crystal & symmetry & theory & E$_f$ [eV per atom] \\
\hline
3R-zinc indium sulfide & - & r2SCAN+rVV10 & -0.76 \\
Ba15SrHf4Ti12O48 & R3m & HSE06 & -3.29 \\
MnZr$_3$P$_8$O$_{28}$ & No. 1 & HSEsol & -2.66 \\
SrSmCoO4 & I4mm & r2SCAN+U & -2.72 \\
Nb$_3$HfC$_4$ & No. 221 & LDA & -0.73 \\
CuSi31B16P16 & C2 & r2SCAN & -0.16 \\
KNd$_2$CuS$_4$ & Cmcm, orthorhombic & HSE06 & -1.84 \\
CdOs$_2$ZrSc$_2$ & No. 164 & r2SCAN & -0.42 \\
SiTeS & No. 14 & r2SCAN+rVV10 & -0.40 \\
Pd3AuBi8 & R-3 & r2SCAN & -0.14 \\
AlSr$_2$Ge$_3$ & No. 62 & PBEsol & -0.53 \\
ZnCa$_5$O$_6$ & No. 12 & r2SCAN & -2.91 \\